Computed values

According to r2SCAN meta-GGA, Ti(i) in monoclinic hafnium oxide in P2_1/c (charge state +4) (remark: such values missed their lab check, which had only other elements; the frozen core may make Hf's shifts 10 to 20% too large) has an initial-state shift in Hf 4f core-electron binding energy (ΔCEBE) from its perfect-crystal value, for a single atom 2.6 Å from the defect center of 1.01 eV, an initial-state shift in Hf 4f core-electron binding energy (ΔCEBE) from its perfect-crystal value, for a single atom 2.8 Å from the defect center of 0.95 eV, an initial-state shift in Hf 4f core-electron binding energy (ΔCEBE) from its perfect-crystal value, for a single atom 3.0 Å from the defect center of 0.86 eV and an average change in hafnium 4f binding energy from its perfect-crystal value for 2 atoms 3.1 Å from the defect center (initial-state approximation) of 1.00 eV.